{"formula": "initially clean m-WO3(001) after O → 2 Cl exchange at 3.7 O sites per nm²", "case": "reaction O(surface) + 2 HCl(g) → 2 Cl(surface) + H2O(g), 1.08 nm² cell", "xc": "RPBE//r2SCAN+rVV10", "remark": "not checked against measurements", "ΔEr averaged over coverage from 0 to this value [eV]": 0.32, "interval-averaged reaction energy (coverage from 2.8/nm² to the current coverage) [eV]": 0.10}